| Formula | Case | Functional | Remark | Result |
|---|---|---|---|---|
| Si(100)-(2×1), with one H on each dimer atom | reaction RuCpEt(CO)2 → Ru(C5H5)Et(CO)* + CO (RuCpEt(CO)2 = dicarbonyl(cyclopentadienyl)(ethyl)ruthenium), 1.18 nm² cell | ωB97M-V//r2SCAN+rVV10 | r2SCAN+rVV10 missed its lab check on barriers; a lower path may exist | reaction barrier from the adsorbed state 2.49 eV; TS energy relative to separated reactants 1.86 eV |
| silanol-terminated alpha-cristobalite SiO2 (101) surface, 4.9 OH nm⁻², all single silanols | etch step (*O)3Si(OH) + HF(g) → (*O)3SiF + H2O(g) (HF replacing OH, with a neighbouring group of the surface as the proton's relay), 1.63 nm² surface cell | ωB97M-V//r2SCAN+rVV10 | r2SCAN+rVV10 missed its lab check on barriers | energy barrier from the adsorbed state 1.80 eV; TS energy relative to separated reactants 1.17 eV; reverse activation barrier relative to the adsorbed products 1.65 eV |
| otherwise H-covered Si(001)-2×1 | reaction GeCl4(g) → GeCl3* + Cl* (dissociative adsorption) at the two atoms of one dimer (bare Ge and bare Ge), 2.36 nm² cell | HSE06-D3(BJ)//r2SCAN+rVV10 | r2SCAN+rVV10 missed its lab check on barriers | energy barrier measured from the adsorbed state 0.20 eV; transition state energy with respect to the isolated reactants -0.38 eV; reverse activation barrier E_a(rev) 2.42 eV; effective energy barrier (largest climb from any state to any later state on the path) 0.20 eV |
| amorphous Si3N4 with 4.3 F and 4.3 NH per nm² | etch step (*N)2SiF2 + H2O(g) → (*N)SiF2(OH) + *NH (H2O breaking the Si-N back bond; once the site has reacted with 1 HF), one Si at the site coordinated before the step to F at 1.58 and 1.58 Å and N at 1.73 and 1.74 Å, 1.16 nm² simulation cell | rev-vdW-DF2//r2SCAN+rVV10 | r2SCAN+rVV10 missed its lab check on barriers; its edge-sharing tetrahedra may be unusually reactive; one patch of a glass that a learned potential made; one site of one small amorphous model; the surface is metastable, as it has a lower form | energy barrier from the adsorbed state 1.41 eV; TS energy relative to separated reactants 0.93 eV; barrier height for the reverse reaction 1.54 eV |